Computed values

crystal	system	theory	remark	SAM thickness (uncoated surface's top atom to molecules' top atom, H atoms excluded) [Å]
clean (100) facet of MgO	ordered monolayer of the thiol C18H38S (R-SH → RS* + H*, R = octadecyl, H* on a surface anion), Γ = 3.79 molecules nm⁻², 1/cell	rev-vdW-DF2	this kind of calculation missed its lab check; protons moved, so the layer isn't quite the equation's product	17.7
clean (1$\bar{1}$02) facet of α-phase Al$_{2}$O$_{3}$	ordered monolayer of the sulfonic acid C6H6O3S (R-SO3H → RSO3* + H*, R = phenyl, H* on a surface anion), Γ = 4.11 molecules nm⁻², 2/cell	rev-vdW-DF2	this kind of calculation missed its lab check	5.9